Computed values

r2SCAN+rVV10 gives the reaction Si-N + HCl → Si-Cl + H-N of one molecule with one Si-N bond in amorphous silicon nitride with excess silicon and 13 at.% incorporated H (SiN:H, simulated as Si52N56H16) (at one 1.78 Å bond selected for its low-energy transition state, attacked Si coordinated to 3 N and 1 Si, leaving N to 3 Si at 103° and 113° to that bond) (remark: the glass is a bond-switching model; the attacked bond doesn't fully break) a computed gap of the cell at Γ (at the transition state) of 2.47 eV and a computed gap of the cell at Γ (in the product) of 2.47 eV. PBE0-D3(BJ) on r2SCAN+rVV10 geometries predicts that the reaction Nb-O + HCl → Nb-Cl + H-O of one molecule with one Nb-O bond in non-crystalline Nb2O5 (attack on Nb bonded to 6 O, cleaving one typical 1.9 Å bond to O that links 3 Nb, at 106° and 131° to that bond) (remark: a learned potential made the glass; the molecule falls apart with no barrier; the attacked bond doesn't fully break) has a computed gap of the cell at Γ (in the product) of 4.94 eV. PBE0-D3(BJ) on r2SCAN+rVV10 geometries predicts that the reaction Si-C + HBr → Si-Br + H-C of one molecule with one Si-C bond in hydrogenated amorphous silicon carbide (SiC:H) with 42% H (modelled as Si40C44H60) (at one 1.88 Å bond picked as typical, with the attacked Si bonded to 4 C, and the leaving C to 2 H and 2 Si at angles of 107°, 108° and 111° to the bond) (remark: the glass is a bond-switching model; a higher saddle may lie on the way) has a computed gap of the cell at Γ (at the transition state) of 3.81 eV. PBE0-D3(BJ) on r2SCAN+rVV10 geometries predicts that the reaction Zr-O + H2S → Zr-SH + H-O of one molecule with one Zr-O bond in non-crystalline ZrO2 (attack on Zr bonded to 7 O, cleaving one typical 2.18 Å bond to O that links 3 Zr, at 102° and 103° to that bond) (remark: a learned potential made the glass; the attacked bond doesn't fully break; a higher saddle may lie on the way) has a computed gap of the cell at Γ (at the transition state) of 5.64 eV. PBE0-D3(BJ) on r2SCAN+rVV10 geometries gives the reaction P-O + HCl → P-Cl + H-O of one molecule with one P-O bond in borophosphosilicate glass (Si28B6P4O75, B:P:Si = 3:2:14) (single site picked for low TS energy, d(P–O) = 1.57 Å, attacked P coordination 4 O, leaving O coordination 1 P + 1 Si, ∠P–O–Si = 151°) (remark: the glass is a bond-switching model; the highest of 3 saddles) a computed gap of the cell at Γ (at the transition state) of 7.50 eV. PBE0-D3(BJ) on r2SCAN+rVV10 geometries predicts that the reaction Al-O + CH3OH → Al-OCH3 + H-O of one molecule with one Al-O bond in non-crystalline LaAlO3 (for cleavage of one typical Al–O bond of length 1.72 Å, Al center bound to 4 O, departing O bound to 1 Al and 2 La, angles at O of 127° and 127° to the bond) (remark: a learned potential made the glass; the molecule splits at another bond first; the attacked bond doesn't fully break) has a computed gap of the cell at Γ (in the product) of 6.05 eV. PBE0-D3(BJ) on r2SCAN+rVV10 geometries predicts that the reaction Si-O + H2O → Si-OH + H-O of one molecule with one Si-O bond in non-crystalline TiSi2O6 (at a typical Si–O–Si linkage of 155°, breaking bond 1.61 Å, target Si bonded to 4 O, leaving O to 2 Si) (remark: a learned potential made the glass) has a computed gap of the cell at Γ (before the molecule comes) of 5.78 eV, a computed gap of the cell at Γ (with the molecule beside it, before it reacts) of 5.79 eV, a computed gap of the cell at Γ (at the transition state) of 5.73 eV and a computed gap of the cell at Γ (in the product) of 5.81 eV. r2SCAN+rVV10 gives the reaction Si-O + H2 → Si-H + H-O of one molecule with one Si-O bond in amorphous La2Si2O7 (at one 1.63 Å bond picked as typical, with the attacked Si bonded to 4 O, and the leaving O to 1 Si and 2 La at angles of 103° and 134° to the bond) (remark: a learned potential made the glass) a computed gap of the cell at Γ (before the molecule comes) of 4.59 eV, a computed gap of the cell at Γ (with the molecule beside it, before it reacts) of 4.64 eV and a computed gap of the cell at Γ (in the product) of 4.53 eV. r2SCAN+rVV10 gives the reaction La-O + HBr → La-Br + H-O of one molecule with one La-O bond in non-crystalline La2O3 (site: one bond selected for low TS energy, length: 2.53 Å, attacked La neighbours: 6 O, leaving O neighbours: 4 La, angles to the bond at O: 98°, 106°, 139°) (remark: a learned potential made the glass; the molecule falls apart with no barrier; the attacked bond doesn't fully break) a computed gap of the cell at Γ (in the product) of 3.88 eV. PBE0-D3(BJ) on r2SCAN+rVV10 geometries gives the reaction W-O + HBr → W-Br + H-O of one molecule with one W-O bond in non-crystalline WO3 (at one 1.7 Å bond picked for a low transition state, with the attacked W bonded to 5 O, and the leaving O to 1 W) (remark: a learned potential made the glass; its cells are open ones, with large voids; the attacked bond doesn't fully break) a computed gap of the cell at Γ (at the transition state) of 3.55 eV and a computed gap of the cell at Γ (in the product) of 3.68 eV. PBE0-D3(BJ) on r2SCAN+rVV10 geometries gives the reaction Si-O + H2 → Si-H + H-O of one molecule with one Si-O bond in non-crystalline Al2SiO5 (single site picked for low TS energy, d(Si–O) = 1.57 Å, attacked Si coordination 4 O, leaving O coordination 1 Si + 1 Al, ∠Si–O–Al = 147°) (remark: a learned potential made the glass; the highest of 2 saddles; the attacked bond doesn't fully break) a computed gap of the cell at Γ (at the transition state) of 5.82 eV. PBE0-D3(BJ) on r2SCAN+rVV10 geometries gives the reaction Mg-O + HF → Mg-F + H-O of one molecule with one Mg-O bond in non-crystalline CaMgSi2O6 (at one 2 Å bond picked for a low transition state, with the attacked Mg bonded to 5 O, and the leaving O to 1 Si, 2 Mg and 1 Ca at angles of 93°, 113° and 118° to the bond) (remark: a learned potential made the glass; the molecule splits at another bond first; the attacked bond doesn't fully break) a computed gap of the cell at Γ (in the product) of 6.59 eV. PBE0-D3(BJ) on r2SCAN+rVV10 geometries gives the reaction Ge-Se + NH3 → Ge-NH2 + H-Se of one molecule with one Ge-Se bond in amorphous GeSe2 (at one 2.4 Å bond picked for a low transition state, with the attacked Ge bonded to 4 Se, and the leaving Se to 2 Ge at an angle of 79° to the bond) (remark: a learned potential made the glass) a computed gap of the cell at Γ (before the molecule comes) of 2.39 eV, a computed gap of the cell at Γ (with the molecule beside it, before it reacts) of 2.37 eV and a computed gap of the cell at Γ (in the product) of 2.39 eV.